DFT results

Task: estimate the r2SCAN with spin–orbit coupling result for HfPdGa [P-62c] (r2SCAN structure).
Answer: Sharvin conductance per unit area through the (0001) plane 0.300 ×10¹⁵ S/m², Sharvin conductance per unit area through the (10-10) plane 0.0996 ×10¹⁵ S/m², Sharvin conductance per unit area through the (11-20) plane 0.102 ×10¹⁵ S/m² and Sharvin conductance per unit area through the (10-11) plane 0.214 ×10¹⁵ S/m²

Task: estimate the r2SCAN on r2SCAN+rVV10 geometries result for a surface O atom (bonded to Ir, and to C of the adsorbate; 0.8 Å above the adsorbate-free surface's top heavy atom) beside reacted dicobalt hexacarbonyl tert-butylacetylene (split into C10H10Co2O4 (on Ir), CO (on Ir and O) and CO2 (with O from the slab, with no bond to the surface)) on Ir(111) with a quarter monolayer of O adsorbed at fcc hollows in a (2×2) pattern (surface concentration Γ = 0.98 nm⁻²) (remark: other products may be lower).
Answer: Bader effective charge of oxygen in the ground state -1.04 e and net Bader charge of the core-ionized oxygen atom, core-hole charge included -0.70 e

Q: What does ωB97M-V//ωB97X-D3(BJ) give for gaseous Zn(StBu) (name: (tert-butanethiolato)zinc) (remark: not checked against measurements)?
A: The first adiabatic ionization energy is 7.49 eV.

Task: estimate the HSE06-D3(BJ)//r2SCAN+rVV10 result for the etch step (*Si)3Si• + Br2(g) → (*Si)3SiBr + Br(g) (the dangling bond taking Br from Br2) on Si(111), with one H on each top Si atom (1.15 nm² cell) (remark: this method missed its lab check on barriers; a lower path may exist; its electronic state is in doubt; no saddle was found; semilocal DFT tends to lower or remove radicals' barriers).
Answer: maximum energy increase from any state to any later state along the reaction path, counting desorption 0.44 eV

Q: What does HSE give for diffusion of the Cu(Be)-Va(Be) complex in wurtzite BeO (path: the lowest for long-range travel within one plane, charge -2) (remark: a rival form or path lies close; not checked against measurements)?
A: The ΔVm (> 0 if the migration barrier rises under compression) is 0.2 Å^3.

Q: What does ωB97M-V//r2SCAN+rVV10 give for the reaction O-AlMe2* + N2O → O-AlMe(OMe)* + N2 (oxidant's insertion; following O-H* + AlMe3 → O-AlMe2* + CH4; the grafted Al is bonded to one O and one OH of the surface) on α-cristobalite SiO2(101) surface with a single-silanol density of 4.9 nm⁻² (1.63 nm² surface cell) (remark: not checked against measurements)?
A: The adsorption energy before reaction (negative if bound) is -0.33 eV, the overall reaction energy, from separated reactants to separated products is -4.12 eV, the energy of reaction from isolated reactants to adsorbed products, before any product desorbs is -4.26 eV and the desorption energy of the gaseous product is 0.14 eV.

Task: estimate the ωB97M-V//ωB97X-D3(BJ) result for gaseous CrF4 (name: chromium tetrafluoride).
Answer: Cr 3d character of the excess-electron orbital in the relaxed anion 66 %, F 2p character of the excess-electron orbital in the relaxed anion 28 %, fraction of the relaxed anion's excess-electron orbital outside the occupied free-atom shells 5 % and root-mean-square (RMS) radius of the orbital occupied by the extra electron in the geometry-optimized anion 1.2 Å

Q: What does DFT-LDA give for the H-MoSTe/WSe2 heterobilayer with AbA BaB stacking (top layer Te-Mo-S from the bottom up) (sites labeled bottom to top, uppercase for anions and lowercase for cations, strained to the same lattice parameter) (remark: not checked against measurements)?
A: The VBM relative to the vacuum level above is -6.170 eV and the conduction-band minimum (CBM) measured from the upper-surface vacuum level is -5.239 eV.

Q: What does r²SCAN give for Cu hopping between interstitial positions in orthorhombic HfO2 [Pca21] (path: the lowest for long-range travel along one line, charge +2) (remark: not checked against measurements)?
A: The migration barrier is 1.89 eV and the ΔVm (> 0 if the migration barrier rises under compression) is 2.3 Å^3.

Task: estimate the RPBE-D3//r2SCAN+rVV10 result for RuCp2 adsorbed on fluorinated α-Al2O3(0001), with 15.3 bridging F per nm² (not dissociated, surface concentration 0.73E14 cm-2) (remark: not checked against measurements).
Answer: energy of adsorption, negative when adsorption is favorable -0.44 eV

Task: estimate the PBE0-D3(BJ)//ωB97X-D3(BJ) result for the gas-phase ion-pair formation e⁻ + GaMe2(SMe) → GaMe(SMe)⁺ + CH3⁻ + e⁻ (remark: not checked against measurements).
Answer: thermochemical reaction threshold ΔE(0 K) 9.54 eV

Task: estimate the r2SCAN-D4//ωB97X-D3(BJ) result for the formation of the NH3⁺/Fe(CO)3⁻ ion pair in electron collisions with free Fe(CO)3(NH3) molecules (remark: not checked against measurements; a ground state's spin is unsure).
Answer: thermochemical reaction threshold ΔE(0 K) 9.35 eV

Q: What does RPBE//rev-vdW-DF2 give for CCC adsorbed on Mo(111) (remark: the same calculation in rev-vdW-DF2 missed its lab check; some starts fell apart, so it may be short-lived)?
A: The ΔEf [CH4(g)/H2(g) reference] is 4.74 eV.

Q: What does r2SCAN+rVV10 give for paired Sr_Hf and V_O at the 180° DW on (010) in o-HfO2 (Pca2_1) (wall: tetragonal pattern retained and polar layers in register, charge: 0, defect positions: (0, 0, 0) and (0.25, -0.25, -0.25) in nonpolar parent cell, site: O (CN 3), wall area per complex: 53 Å²) (remark: the defect changes its form as the wall passes)?
A: The minimum bond length at Sr in the domain where the defect is lowest in energy is 2.30 Å and the Sr Bader charge in the more stable domain is 1.58 e.

Q: What does RPBE on rescaled rev-vdW-DF2 geometries give for the atomic P adsorbate on the W(110) slab (1.8 phosphorus atoms per square nanometre, energetically most favourable site) (remark: the same calculation in rev-vdW-DF2 missed its lab check on pure metals)?
A: The P adsorbate formation energy relative to PH3(g) less 3/2 H2(g) (negative means exothermic) is -2.25 eV.

Q: What does HSE06 on r2SCAN+rVV10 geometries give for an unsupported 8-cation-layer (110) slab cleaved from ferroelectric o-Hf0.5Zr0.5O2 (Pca21) (alternating hafnium and zirconium planes, polar along c, strained -3% in both in-plane directions, both faces bare) (remark: this method missed its lab check; it may have no barrier to the lower form; only metastable; the k-mesh can miss a band edge)?
A: The ionisation energy I from bulk Ev (mean of top and bottom faces) is 6.82 eV.

Q: What does r2SCAN+rVV10 give for tetragonal (P42/nmc) Hf0.5Zr0.5O2 (clamped to the polar phase's (011) plane at +1% biaxial strain, in its own lowest orientation, one quasi-random Hf16Zr16O64 cell) (remark: not checked against measurements)?
A: The calculated Eg is 4.86 eV.

Q: What does LAK + defect scattering theory give for a H interstitial (H(i)) in hexagonal NbSi2 [P6222] (remark: not checked against measurements)?
A: The Tr(Δρ0)/(3c) (c → 0) is 3.13 μΩ cm per at.%.

Q: What does GGA-PBEsol give for polar Pca2₁ ZrO2 containing Ca on 9.38% of cation sites together with compensating O-site vacancies on 4.69% of O sites (stress-free, one Zr29Ca3O61 SQS, homogeneous ferroelectric reversal, oxygen shifting across the cation planes via the Pbcm phase) (remark: not checked against measurements; the polar phase is strongly distorted; includes an atom's hop to another site)?
A: The polarization switching barrier is 172.2 meV per formula unit, the energy offset of the reversed-polarization state from the starting state, without dopant migration is 9.5 meV per formula unit and the Ps along c (ΔP/2) is 72.0 μC/cm2.

Task: estimate the B2GP-PLYP-D3(BJ)//ωB97X-D3(BJ) result for the gas-phase ion-pair formation e⁻ + SiCl3(dmae) → SiCl2(dmae)⁺ + Cl⁻ + e⁻ (dmae: 2-dimethylaminoethoxo) (remark: not checked against measurements).
Answer: thermochemical reaction threshold ΔE(0 K) 5.69 eV

Task: estimate the optB88-vdW//r2SCAN+rVV10 result for the reaction Ru(EtCp)(NC4H4) → C11H12NRu* + H* (by C-H scission; Ru(EtCp)(NC4H4) = (ethylcyclopentadienyl)(pyrrolyl)ruthenium) at a full inhibitor layer of acetic acid (bound by AcOH → C2H3O2* + ½ H2; 7.6 per nm²), less one molecule per cell, on clean Ru(0001) (1.57 nm² supercell) (remark: not checked against measurements).
Answer: reaction energy before product desorption, relative to the separated reactants 0.67 eV

Q: What does RPBE//rev-vdW-DF2 give for the TaI2* + H* -> TaI* + HI* step on the Al-terminated Al3Ta(110) slab (remark: no saddle, and the path may rise further)?
A: The top of the proposed energy profile, referenced to the individually adsorbed reactants is 1.86 eV.

Q: What does r²SCAN give for interstitial H (charge -1) in amorphous InGaZnO4 (cooled at 3 K/ps) (remark: not checked against measurements; a learned potential made the glass; without the cell's charged background, about 0.2 eV higher per unit of positive charge; with the core hole its sign may differ; most sites include a lasting rearrangement of the glass; most sites probably have a lower form)?
A: The average over 28 defect sites of the mean initial-state O 1s core-level binding-energy shift of O atoms within 4 Å of the defect, relative to the same atoms without the defect is -0.08 eV, the defect-induced change in the average initial-state 1s binding energy of the same oxygen atoms within 4 Å of the defect (minimum across 28 sites) is -0.27 eV and the initial-state O 1s core-electron binding energy shift (ΔCEBE) from the same atoms in the defect-free host, averaged over O within 4 Å of the defect, maximum of 28 sites sampled is 0.15 eV.

Task: estimate the ωB97M-V/SMD//B3LYP-D4 result for the second transition state in the aqueous cleavage of the Si-H bond of SiH(SiH3)2-H (a cluster model of silicon) by H2F3⁻ (3 further explicit waters, etchant at 1 mol/L, associative path; at this point: Si-H breaks and 2 H transfers).
Answer: Wiberg index of the scissile Si–H bond to the leaving group 0.36, IAO charge on the central Si atom 0.60 e and IAO charge on the leaving H -0.31 e